{"formula": "YGaO3 (001)", "sg": "C2/m, no. 12", "case": "thickness t = 6.0 Å", "xc": "PBEsol", "average nearest-neighbor distance ⟨dNN⟩ [Å]": 1.897, "film thickness t from the outermost nuclear positions [Å]": 4.788, "minimum interatomic distance [Å]": 1.781}
{"formula": "TiTaC", "case": "(11-20) slab, about 9 Å thick, with aluminum in place of the outermost tantalum", "xc": "PBEsol", "average nearest-neighbor distance ⟨dNN⟩ [Å]": 2.067, "geometric thickness (center to center of the outermost atoms) [Å]": 7.527, "distance from a substituent to the closest unsubstituted atom of the slab [Å]": 2.090}
{"formula": "AlGa2As3 (010)", "sg": "Cmc21, no. 36", "case": "thickness t = 10.4 Å", "xc": "r2SCAN", "average nearest-neighbor distance ⟨dNN⟩ [Å]": 2.416, "film thickness t from the outermost nuclear positions [Å]": 8.580, "minimum interatomic distance [Å]": 2.349}
{"formula": "ordered PbS0.75Se0.25 (10-10)", "sg": "R-3m, no. 166", "case": "thickness t = 3.7 Å", "xc": "PBE", "average nearest-neighbor distance ⟨dNN⟩ [Å]": 2.683, "film thickness t from the outermost nuclear positions [Å]": 3.288, "minimum interatomic distance [Å]": 2.539}
{"formula": "Nb2CN (100)", "sg": "Imm2, no. 44", "case": "thickness t = 4.5 Å", "xc": "PBE", "average nearest-neighbor distance ⟨dNN⟩ [Å]": 2.102, "film thickness t from the outermost nuclear positions [Å]": 2.790, "minimum interatomic distance [Å]": 2.034}
{"formula": "Al2Cd (100)", "sg": "I4/mmm, no. 139", "case": "thickness t = 10.6 Å", "xc": "PBE", "average nearest-neighbor distance ⟨dNN⟩ [Å]": 2.840, "film thickness t from the outermost nuclear positions [Å]": 9.231, "minimum interatomic distance [Å]": 2.746}
{"formula": "HfZr2SnSe8", "sg": "C2/m", "case": "sheet, 2 layers", "xc": "PBE+D3(BJ)", "average nearest-neighbor distance ⟨dNN⟩ [Å]": 2.673, "geometric thickness (center to center of the outermost atoms) [Å]": 9.493, "mean spacing of neighbouring layers [Å]": 6.108}
{"formula": "rocksalt NaF (001)", "sg": "Fm-3m, no. 225", "case": "thickness t = 7.0 Å", "xc": "PBE", "average nearest-neighbor distance ⟨dNN⟩ [Å]": 2.340, "film thickness t from the outermost nuclear positions [Å]": 4.713, "minimum interatomic distance [Å]": 2.332}
{"formula": "Pd (001)", "case": "thickness t = 9.7 Å", "xc": "PBEsol", "average nearest-neighbor distance ⟨dNN⟩ [Å]": 2.720, "film thickness t from the outermost nuclear positions [Å]": 7.668, "minimum interatomic distance [Å]": 2.717}
{"formula": "ZrTiSn2S8", "case": "sheet", "xc": "PBE", "average nearest-neighbor distance ⟨dNN⟩ [Å]": 2.513, "geometric thickness (center to center of the outermost atoms) [Å]": 2.977, "lattice parameter a [Å]": 7.243, "unit-cell parameter b [Å]": 12.79, "mean Ti–neighbor distance (6 nearest neighbors) [Å]": 2.479, "mean Zr–neighbor distance (6 nearest neighbors) [Å]": 2.584}
{"formula": "P2Se3", "sg": "P21/c, no. 14", "case": "two-dimensional (2D) nanosheet, 1 monolayer", "xc": "PBE+D3(BJ)", "average nearest-neighbor distance ⟨dNN⟩ [Å]": 2.300, "geometric thickness (center to center of the outermost atoms) [Å]": 2.788, "lattice parameter a [Å]": 4.310, "unit-cell parameter b [Å]": 11.46}
{"formula": "Heusler TiCo2Sn (110)", "sg": "Fm-3m, no. 225", "case": "thickness t = 6.4 Å", "xc": "PBEsol", "average nearest-neighbor distance ⟨dNN⟩ [Å]": 2.486, "film thickness t from the outermost nuclear positions [Å]": 4.694, "minimum interatomic distance [Å]": 2.413}
{"formula": "SnSiO4", "sg": "P-421m", "case": "(100) surface, 9.1 Å film", "xc": "PBE", "average nearest-neighbor distance ⟨dNN⟩ [Å]": 1.766, "film thickness t from the outermost nuclear positions [Å]": 8.813, "minimum interatomic distance [Å]": 1.640}
{"formula": "HfVO4", "sg": "Cmmm", "case": "(010) surface, 6.6 Å film", "xc": "PBEsol", "average nearest-neighbor distance ⟨dNN⟩ [Å]": 1.901, "film thickness t from the outermost nuclear positions [Å]": 5.861, "minimum interatomic distance [Å]": 1.804}
{"formula": "half-Heusler ScAuSn", "sg": "F-43m", "case": "(110) surface, 6.9 Å film", "xc": "r2SCAN", "average nearest-neighbor distance ⟨dNN⟩ [Å]": 2.767, "film thickness t from the outermost nuclear positions [Å]": 5.117, "minimum interatomic distance [Å]": 2.688}
{"formula": "CaGeN2 (110)", "sg": "I-42d, no. 122", "case": "thickness t = 3.8 Å", "xc": "PBEsol", "average nearest-neighbor distance ⟨dNN⟩ [Å]": 1.910, "film thickness t from the outermost nuclear positions [Å]": 2.297, "minimum interatomic distance [Å]": 1.756}
{"formula": "ordered SnS1.5Se0.5", "sg": "C2/m, no. 12", "case": "two-dimensional (2D) nanosheet, 2 ML", "xc": "r²SCAN+D3(BJ)", "average nearest-neighbor distance ⟨dNN⟩ [Å]": 2.584, "geometric thickness (center to center of the outermost atoms) [Å]": 9.369, "mean spacing of neighbouring layers [Å]": 6.074}
{"formula": "ScCdInO4 (11-20)", "sg": "R3m, no. 160", "case": "thickness t = 8.7 Å", "xc": "PBE", "average nearest-neighbor distance ⟨dNN⟩ [Å]": 2.102, "film thickness t from the outermost nuclear positions [Å]": 7.505, "minimum interatomic distance [Å]": 1.941}
{"formula": "Cs2PdC2 (11-20)", "sg": "P-3m1, no. 164", "case": "thickness t = 5.7 Å", "xc": "PBE", "average nearest-neighbor distance ⟨dNN⟩ [Å]": 2.160, "film thickness t from the outermost nuclear positions [Å]": 3.691, "minimum interatomic distance [Å]": 1.273}
{"formula": "GaAl3N4", "sg": "P3m1", "case": "(11-20) surface, 6.3 Å film", "xc": "PBE", "average nearest-neighbor distance ⟨dNN⟩ [Å]": 1.840, "film thickness t from the outermost nuclear positions [Å]": 4.886, "minimum interatomic distance [Å]": 1.790}
{"formula": "galena (PbS)", "case": "(110)-oriented surface, thickness t = 6.3 Å", "xc": "PBEsol", "average nearest-neighbor distance ⟨dNN⟩ [Å]": 2.865, "film thickness t from the outermost nuclear positions [Å]": 3.925, "minimum interatomic distance [Å]": 2.865}
{"formula": "FeCoNi", "sg": "I4mm", "case": "(100) surface, 6.2 Å film", "xc": "PBE", "average nearest-neighbor distance ⟨dNN⟩ [Å]": 2.404, "film thickness t from the outermost nuclear positions [Å]": 4.825, "minimum interatomic distance [Å]": 2.344}
{"formula": "Sn2GeSeTe2 (11-20)", "sg": "P3m1, no. 156", "case": "thickness t = 8.5 Å", "xc": "r2SCAN", "average nearest-neighbor distance ⟨dNN⟩ [Å]": 2.772, "film thickness t from the outermost nuclear positions [Å]": 6.596, "minimum interatomic distance [Å]": 2.601}
{"formula": "SnPtS2Se2", "sg": "C2/m, no. 12", "case": "two-dimensional (2D) nanosheet, 1 monolayer", "xc": "PBE+D3(BJ)", "average nearest-neighbor distance ⟨dNN⟩ [Å]": 2.481, "geometric thickness (center to center of the outermost atoms) [Å]": 3.141, "lattice parameter a [Å]": 3.681, "unit-cell parameter b [Å]": 6.348}